Calculated properties

A Hf-for-Ta substitution in Ti2TaSb [P4_2/mmc, No. 131] (on 1 of 8 sublattice sites) was studied in DFT (PBEsol), where its ΔE_sub equals -0.11 eV.

A P-for-N substitution in Ti3Zn3N [Fd-3m, No. 227] (on 1 of 4 sublattice sites) was studied in hybrid DFT (HSE06), where its ΔE_sub equals 1.55 eV.

Pb substituting for Zn (site 2 of 2) in ZnAs2 [P21/c] (1 in 8) was studied in hybrid DFT (HSE06) (remark: doubtful: it includes the strain energy of another functional's geometry), where its ΔE_sub equals 1.75 eV.

A Ba-for-K substitution in KAuBr6 [P-1, No. 2] (on 1 of 4 sublattice sites) was studied in PET-MAD-S 1.6 (machine-learned potential), where its ΔE_sub equals -3.08 eV.